Computed values

GGA-PBEsol predicts that In<sub>2</sub>O<sub>3</sub> (space group Ia-3) (bixbyite (Ia-3), pulled along [110], other stress components allowed to relax) (remark: the same calculation in r2SCAN missed its lab check; earlier instabilities weren't tested) has an ideal tensile strength (first peak of the true stress) of 15.7 GPa.
r²SCAN gives TiB<sub>2</sub> (space group P6/mmm) (structure type AlB<sub>2</sub>, tensile axis ∥ [10-10], other σ<sub>ij</sub> = 0) (remark: this method missed its lab check) an ideal tensile strength (first peak of the true stress) of 54.0 GPa and a ratio of the ideal strength to the Young's modulus of 0.083.
RPBE predicts that NbAl3 (space group I4/mmm) (D022 structure, in tension along [111], other stresses relaxed) (remark: the same calculation in r2SCAN missed its lab check; in r2SCAN an instability sets in before the peak) has an ideal tensile strength (first peak of the true stress) of 20.1 GPa.
RPBE predicts that InAs (space group F-43m) ([111] tensile test at a constant confining pressure of 8 GPa, other stresses relaxed, stress and strain measured from the hydrostatically compressed state) (remark: not checked against measurements) has an ideal tensile strength (first peak of the true stress) of 15.7 GPa and an engineering tensile strain at the peak stress of 22.5 %.
r²SCAN gives an ordered alloy formed by replacing 1 out of every 16 Ru atoms with Al in Ru (space group P6<sub>3</sub>/mmc) (cell formula Ru<sub>15</sub>Al, SG P-6m2, charge 0, tensile axis [0001], other σ<sub>ij</sub> = 0) (remark: not checked against measurements; run without spin, though a magnetic state lies lower at the highest stress; earlier instabilities weren't tested; the pure host has one before its peak) an ideal tensile strength (first peak of the true stress) of 33.9 GPa, an engineering tensile strain at the peak stress of 12.5 % and a change in the ideal tensile strength from the pure host's of -25.4 %.
GGA-PBEsol predicts that SrF<sub>2</sub> (space group Fm-3m) (cubic fluorite phase, [100] tensile loading, zero lateral and shear stresses) (remark: the same calculation in r2SCAN missed its lab check; in r2SCAN an instability sets in before the peak) has an ideal tensile strength (first peak of the true stress) of 34.1 GPa.
GGA-PBEsol predicts that TiAl<sub>3</sub> (space group I4/mmm) (tI8 D0₂₂, stretched along [001] under uniaxial stress) (remark: the same calculation in r2SCAN missed its lab check; in r2SCAN an instability sets in before the peak) has an ideal tensile strength (first peak of the true stress) of 26.7 GPa.
HSE06 on r2SCAN geometries predicts that GaSb (space group F-43m) (relaxed [100] tensile loading at a fixed hydrostatic pressure of −2 GPa, stress and strain measured from equilibrium at that pressure) (remark: not checked against measurements; a rough estimate, from a coarse k-mesh) has an ideal tensile strength (estimated at r2SCAN's peak strain) of 12.2 GPa.
RPBE gives InP (space group P63mc) (wurtzite structure, in tension along [2-1-10], other stresses relaxed) (remark: the same calculation in r2SCAN missed its lab check) an ideal tensile strength (first peak of the true stress) of 9.80 GPa.
RPBE predicts that the (103)[010] symmetric tilt grain boundary in C11b MoSi2 (normal tensile loading at 0 K, zero lateral strain, bicrystal of 36 sites, 3.2 Å minimum width, 12 Å GB spacing, cutoff 450 eV) (remark: not checked against measurements; usually a few % past an instability) has an ideal tensile strength (the highest normal stress) of 30.6 GPa.
RPBE gives SnO2 (space group P42/mnm) (rutile-type structure, in tension along [001], other stresses relaxed) (remark: the same calculation in r2SCAN missed its lab check; in r2SCAN an instability sets in before the peak) an ideal tensile strength (first peak of the true stress) of 27.5 GPa.
RPBE gives ZrN (space group Fm-3m) ([111] tensile test at a constant confining pressure of 8 GPa, other stresses relaxed, stress and strain measured from the hydrostatically compressed state) (remark: not checked against measurements; in r2SCAN an instability sets in before the peak) an ideal tensile strength (first peak of the true stress) of 93.3 GPa and an engineering tensile strain at the peak stress of 42.5 %.